{"formula": "a bilayer of HfSSe (S-Hf-Se from the bottom) on GaSe sliding from AbbA BaC to AbbA CbA stacking", "case": "sites lettered from the bottom, anions in capitals, strained to a common lattice", "xc": "rev-vdW-DF2", "remark": "not checked against measurements", "lattice parameter [Å]": 3.728, "change in the vacuum-to-vacuum electric potential difference, top minus bottom [mV]": 26.0, "switchable 2D sheet polarization (half the size of the change in dipole per area normal to the plane) [pC/m]": 0.115}
{"formula": "a bilayer of HfSSe (Se-Hf-S from the bottom) on HfSe2 sliding from AbC AbC to AbC BcA stacking", "case": "sites lettered from the bottom, anions in capitals, strained to a common lattice", "xc": "DFT-LDA", "remark": "not checked against measurements", "lattice parameter [Å]": 3.645}
{"formula": "parallel-stacked bilayer CdI2 sliding from AbC AbC to AbC BcA", "case": "registry given bottom first, anions in caps", "xc": "r2SCAN+rVV10", "in-plane lattice parameter a constrained to the monolayer value [Å]": 4.238}
{"formula": "bilayer of MoSiGeN4 (N-Si-N-Mo-N-Ge-N from the bottom) on MoSi2N4 sliding from AbBcBbA BaAcAaB to AbBcBbA CbBaBbC stacking", "case": "stacking sequence read from the bottom up, capital letters denote anions, lattice-matched by strain", "xc": "DFT-LDA", "remark": "not checked against measurements", "lattice parameter [Å]": 2.902, "change in the vacuum-to-vacuum electric potential difference, top minus bottom [mV]": -0.8, "switchable 2D sheet polarization (half the size of the change in dipole per area normal to the plane) [pC/m]": 0.003, "sliding barrier (out of AbBcBbA BaAcAaB stacking) [meV per unit cell]": 44.13, "sliding barrier per area (out of AbBcBbA BaAcAaB stacking) [meV/Å²]": 6.050, "sliding barrier (out of AbBcBbA CbBaBbC stacking) [meV per unit cell]": 0.19}